Computed values

We ran GGA-PBEsol on a Fe$_{Mn}$ center in tetragonal Ti$_{2}$MnIr$_{2}$CoAl$_{2}$ in P$\bar{4}$m2 (substituted fraction x = 1/4) and found that its substitution energy is -0.36 eV.